Computed values

orthorhombic lithium gallium selenide, (010) slab
functional: r²SCAN
ionization potential (IP): 6.31 eV

sodium orthoborate (Na3BO3) [P63/m, No. 176], (0001) slab
functional: r²SCAN
ionization potential (IP): 4.79 eV

KCuTe [P63/mmc], (11-24) surface
functional: r²SCAN
ionization potential (IP): 3.65 eV

RbCuMnSe2 [I-4m2], (001) surface
functional: r²SCAN
ionization potential (IP): 1.71 eV

thallium bismuth selenide (TlBiSe2) [P63/mmc, No. 194], (0001) slab
functional: r²SCAN+rVV10
ionization potential (IP): 4.39 eV

cubic sodium selenoantimonate [I-43m, No. 217], (110) slab
functional: r²SCAN+rVV10
ionization potential (IP): 4.70 eV

Bi2RuO6 [C2/c, No. 15], (10-1) slab
functional: r²SCAN
ionization potential (IP): 6.03 eV

ZrMo2O8 [C2/c], (110) surface
functional: r²SCAN
ionization potential (IP): 9.21 eV

Be3Zr2O7 [P-421m, No. 113], (101) slab
functional: r²SCAN
ionization potential (IP): 6.55 eV

yttrium sulfide (Y2S3) [R-3c, No. 167], (0001) slab
functional: r²SCAN
ionization potential (IP): 7.65 eV

Hg3Cd4Te6I2 [Cm, No. 8], (010) slab
functional: r²SCAN
ionization potential (IP): 5.50 eV

Na2Mg3Pb2 [Ibam, No. 72], (110) slab
functional: r²SCAN
ionization potential (IP): 3.22 eV

monocalcium aluminate-II, (100) slab
functional: r²SCAN
ionization potential (IP): 5.03 eV

Ba2RhO5 [Pnma, No. 62], (001) slab
functional: r²SCAN
ionization potential (IP): 4.01 eV

ordered CuI0.75Br0.25 [I-42m, No. 121], (102) slab
functional: r²SCAN
ionization potential (IP): 4.89 eV

Sr2As3O9I [P-3, No. 147], (0001) slab
functional: r²SCAN+rVV10
ionization potential (IP): 7.57 eV

NaCdP [P4/nmm], (001) surface
functional: r²SCAN
ionization potential (IP): 2.78 eV

rhombohedral CsGeBr3 [R3m], (11-20) surface
functional: r²SCAN+rVV10
ionization potential (IP): 5.51 eV

barium titanium sulfide (BaTiS3) [Cmc21, No. 36], (010) slab
functional: r²SCAN
ionization potential (IP): 4.45 eV

Cs2Hg3Sn2 [I213, No. 199], (100) slab
functional: r²SCAN
ionization potential (IP): 2.30 eV

Fe6WO12 [R-3, No. 148], (0001) slab
functional: r²SCAN
ionization potential (IP): 6.47 eV

MgOs2O6 [Pnn2], (100) surface
functional: r²SCAN
ionization potential (IP): 5.97 eV

Cu2Fe3CrO8 [P2221, No. 17], (110) slab
functional: r²SCAN
ionization potential (IP): 5.33 eV

SnReCl6 [P-3, No. 147], (0001) slab
functional: r²SCAN+rVV10
ionization potential (IP): 6.55 eV

Cs2CaTe2 [Ibam], (010) surface
functional: r²SCAN
ionization potential (IP): 3.86 eV

arsenic triselenide (As2Se3) [R-3m, No. 166], (0001) slab
functional: r²SCAN+D4
ionization potential (IP): 5.40 eV

BaGeSb2 [I-42d, No. 122], (110) slab
functional: r²SCAN
ionization potential (IP): 3.91 eV

strontium peroxide (SrO2) [C2, No. 5], (001) slab
functional: r²SCAN
ionization potential (IP): 6.25 eV

MnAs2O6 [P-31m, No. 162], (10-12) slab
functional: r²SCAN
ionization potential (IP): 5.71 eV

Ba2SrWO6 [Fm-3m, No. 225], (100) slab
functional: r²SCAN
ionization potential (IP): 3.79 eV

Be7B2C3 [P63mc, No. 186], (10-10) slab
functional: r²SCAN
ionization potential (IP): 3.58 eV

CsRb2AuPb3Sn [Pmn21, No. 31], (100) slab
functional: r²SCAN+rVV10
ionization potential (IP): 1.68 eV